DFT results

r2SCAN meta-GGA run on Fe6CoGe in R-3m finished: enthalpy of formation = -0.08 eV/atom
r2SCAN meta-GGA run on MgTi3C2N2 in P63/mmc, no spin finished: V/N = 10.0 Å^3/atom
r2SCAN+rVV10 run on Ba3PtO(110) surface in Pm-3m, cubic (remark: perhaps lowered by a distortion) finished: surface energy = 0.55 J m⁻²
r2SCAN meta-GGA run on Sn4SbTe2 in R-3m, rhombohedral, no spin finished: enthalpy of formation = -0.11 eV/atom
r2SCAN+rVV10 run on scandium(III) telluride in R-3m, rhombohedral finished: K_0 = 30 GPa
r2SCAN meta-GGA run on Ir6ZnGa2Al3 in Immm, orthorhombic finished: V/N = 13.5 Å^3/atom
r2SCAN meta-GGA run on LiPt2Be in Fm-3m, cubic finished: calculated band gap = 0.00 eV
r2SCAN meta-GGA run on Ti7N8 in R3m, rhombohedral finished: V/N = 9.9 Å^3/atom
r2SCAN meta-GGA run on RaSi5PN9 in Pmn21, orthorhombic finished: K_0 = 197 GPa
HSE06 hybrid DFT run on RbInO2 in R-3m, rhombohedral finished: calculated minimum vertical gap between the valence and conduction bands = 3.82 eV, theoretical density = 6.23 g/cm3
r2SCAN meta-GGA run on ScZrCo2Si2 in P-62m, hexagonal finished: theoretical density = 5.73 g/cm3, energy above the convex hull of competing phases = 65 meV atom⁻¹, atomisation energy per atom = 5.49 eV/atom, DOS at E_F = 0.23 per eV per atom
HSE06 hybrid DFT run on RbPrSe4 in P4/nbm, tetragonal (remark: 4f levels left out) finished: calculated minimum vertical gap between the valence and conduction bands = 2.12 eV